Within DFT (PBEsol), an O substitutional on C (O_C) in trigonal titanium molybdenum carbide (TiMoC) (#156) (25% O-doped) is found to have a lattice parameter along the a axis of 2.999 Å, a lattice parameter c of 4.714 Å, an average bond length at the dopant site (6 nearest neighbors) of 2.124 Å and a ΔV_atom/V_atom of -0.544 %.

Within HSE06 hybrid DFT, hexagonal SnGe2Si3C6 (#189) (remark: doubtful: it includes the strain energy of another functional's geometry) is found to have an E_mix (ref. GeSiC2 and SnSiC2, both P-6m2) of -29.20 meV per atom.